First-principles data

DFT (PBEsol) gives LiHTe (Pmc2$_1$, orthorhombic) a longest Li–neighbour distance in the first coordination sphere of 2.803 Å.
r2SCAN meta-GGA gives Ir$_6$LiAl$_5$ (Cmmm, orthorhombic) (uniaxial strain ε = +1.5% along [001]) a longest Li–neighbour distance in the first coordination sphere of 2.594 Å and an average transverse strain of -0.371 %.
HSE06 hybrid DFT predicts that beta-Li$_3$TaO$_4$ (C2/c, monoclinic) (uniaxial strain ε = -2% along [100]) has a longest Li–neighbour distance in the first coordination sphere of 2.244 Å and an average transverse strain of 0.691 %.